Calculated properties

r2SCAN predicts that orthorhombic Y$_{2}$Ti$_{3}$O$_{9}$ [Pmc2$_{1}$] has a total magnetic moment per atom of 0.00 μ_B/atom.

r²SCAN+U predicts that hexagonal CsMnF$_{3}$ [P6$_{3}$/mmc] has a total magnetic moment per atom of 0.00 μ_B/atom.

r²SCAN+U gives triclinic Ca$_{3}$Fe$_{12}$CrTi$_{16}$O$_{48}$ [P1] (remark: the magnetic order is undecided) a total magnetic moment per atom of 0.55 μ_B/atom.

r2SCAN gives Chevrel-phase PbMo$_{6}$S$_{8}$ (remark: the magnetic order is undecided) a total magnetic moment per atom of 0.10 μ_B/atom.

r²SCAN+rVV10 predicts that orthorhombic InAsO$_{3}$ [Pnma] has a total magnetic moment per atom of 0.00 μ_B/atom.

r²SCAN+rVV10 gives tetragonal Tl$_{2}$PbSiTe$_{4}$ [I$\bar{4}$2m] a total magnetic moment per atom of 0.00 μ_B/atom.

r2SCAN gives cubic Ti$_{3}$PbB [Pm$\bar{3}$m] (remark: the magnetic order is undecided) a total magnetic moment per atom of 0.00 μ_B/atom.

r2SCAN gives ZnRh$_{2}$O$_{4}$ spinel a total magnetic moment per atom of 0.00 μ_B/atom.

r2SCAN gives ScTi [Pbcm] a total magnetic moment per atom of 0.00 μ_B/atom.

PBEsol predicts that monoclinic PtSnSb [P2/m] has a total magnetic moment per atom of 0.00 μ_B/atom.

PBE0 gives yttrium aluminium monoclinic (Y$_{4}$Al$_{2}$O$_{9}$) a total magnetic moment per atom of 0.00 μ_B/atom.

r2SCAN predicts that Sc3Co2Ge3 [Cmcm] has a total magnetic moment per atom of 0.00 μ_B/atom.

HSE06 predicts that rhombohedral BaSr$_{4}$O$_{5}$ [R$\bar{3}$m] has a total magnetic moment per atom of 0.00 μ_B/atom.

r²SCAN+U+rVV10 gives triclinic CuV(PO$_{4}$)$_{2}$ [P$\bar{1}$] a total magnetic moment per atom of 0.00 μ_B/atom.

HSEsol predicts that tetragonal Ag$_{2}$BeSiTe$_{4}$ [I$\bar{4}$] has a total magnetic moment per atom of 0.00 μ_B/atom.

r2SCAN predicts that CdIn2GeAs4 [I-4] has a total magnetic moment per atom of 0.00 μ_B/atom.